First-principles data

crystal & symmetry & case & functional & remark & result \\
\hline
HfZrO4 & Pc & N on O's site, on the O site with 1 Hf + 2 Zr neighbours at a mean 2.11 Å, net spin 0 μB at charge +3 and 1 μB at charge +2, in a metastable form at charge +2 & HISS & it has rearranged away from the named sites; this method missed its lab check & charge-state transition level (3+/2+) referenced to the VBM 2.21 eV; charge-state transition level (3+/2+) under the CBM 4.29 eV \\
HfO2 & Pca21 & interstitial Co & DD-RSH-CAM & a lower state may be missing; less sure for a partly filled d or f shell; a charge may not be stable; this method missed its lab check & charge-state transition level (2-/3-) referenced to the VBM 6.91 eV; charge-state transition level (2-/3-) under the CBM 0.21 eV \\
theta-Al$_2$O$_3$ & - & F–Hf defect pair (F$_{O}$–Hf$_{Al}$), lowest-energy structure taken separately for each charge & DD-r²SCAN & not checked against measurements & charge-state transition level (0/-) referenced to the VBM 6.53 eV; pressure coefficient of ε(0/-1) − E$_V$ 12 meV/GPa; pressure derivative of the (0/-1) level depth below the conduction-band minimum 33 meV/GPa \\
diamond cubic Si & - & B–S defect pair (B$_{Si}$–S$_{Si}$), N↑ − N↓ equivalent to 0 μB at q = +1 and 1 μB at q = 0 & HSE06 & - & charge-state transition level (+/0) referenced to the VBM 0.85 eV; charge-state transition level (+/0) under the CBM 0.29 eV \\